DFT results

## zinc metasilicate (R3c)
rigid-ion Morse (force field) results
B_0: 190 GPa
experiment: ZnSiO3 (high-pressure P21/c clinopyroxene): bulk modulus 68 GPa (high-pressure phase, K0 referred to zero pressure)

## HfSnSe3S (Cm)
PET-OMat-S+D3(BJ) (machine-learned potential) results
B_0: 36 GPa

## Pb4SnTe5 (I4/mmm)
GFN1-xTB (tight binding) results
B_0: 97 GPa

## ordered Ga0.5Al0.5N (C2/m)
DFT (PBEsol) results
B_0: 189 GPa

## Al2SnS (I-42d)
PET-MAD-S 1.6 (machine-learned potential) results
B_0: 49 GPa

## B2 MgTl (Pm-3m)
DFT (PBEsol) results
B_0: 40 GPa

## ordered Cd0.2Hg0.8Te (I-4m2)
Stillinger-Weber (force field) results
B_0: 42 GPa

## Hf3Ru2Cu (P4/mmm)
PET-OMat-S (machine-learned potential) results
B_0: 165 GPa

## Mn3Ga2Al (Cmmm)
DFT (PBEsol) results
B_0: 151 GPa

## half-Heusler ScNiSb
DFT (r2SCAN) results
B_0: 112 GPa

## AgCu2Al (I4/mmm)
MACE-MPA-0 (machine-learned potential) results
B_0: 115 GPa

## TaS2F (Imma)
DFT (PBEsol) results
B_0: 96 GPa

## AgCuGa4 (P4/mmm)
DFT (PBEsol) results
B_0: 78 GPa

## CsNCO (R3m)
SevenNet-0 (machine-learned potential) results
B_0: 16 GPa

## Zn4SSeTe2 (Cm)
DFT (PBEsol) results
B_0: 58 GPa

## Ga2AlP2As (I-4m2)
GFN1-xTB (tight binding) results
B_0: 65 GPa

## HfRuRhGa (F-43m)
PET-OMat-S (machine-learned potential) results
B_0: 191 GPa

## Ca2AuN (R-3m)
DFT (PBEsol) results
B_0: 62 GPa

## B2 PdCu (Pm-3m)
DFT (PBEsol) results
B_0: 184 GPa

## Ba5Bi2OSe (P4/mmm)
DFT (PBEsol) results
B_0: 36 GPa

## Si6C3SnGe2 (Fmm2)
PET-MAD-S 1.6 (machine-learned potential) results
B_0: 107 GPa

## VIrGa (I4mm)
DFT (PBEsol) results
B_0: 218 GPa

## Pb2CaSbBr2Cl (P4/mmm)
DFT (PBEsol) results
B_0: 35 GPa

## TaNbAu3 (Cmcm)
PET-OMAD-S (machine-learned potential) results
B_0: 180 GPa

## Ag2TeF6 (R-3)
HSE06+D3(BJ) results
B_0: 25 GPa

## Lu6P3TeSe2 (C2/m)
PET-MAD-S 1.6 (machine-learned potential) results
B_0: 86 GPa

## BNbO4 (F-43m)
BLYP results
B_0: 122 GPa

## GaB2P2Sb (P3m1)
PET-OMat-S (machine-learned potential) results
B_0: 99 GPa

## RbNiH (Cmcm)
hybrid DFT (HSE06) results
B_0: 17 GPa

## BaLi2Se2 (I4/mmm)
DFT (PBEsol) results
B_0: 41 GPa

## ordered HfSe0.5S0.5 (Imma)
DFT (PBEsol) results
B_0: 121 GPa

## Sc2Ni3Rh3B4 (Cmmm)
PET-OMat-S (machine-learned potential) results
B_0: 211 GPa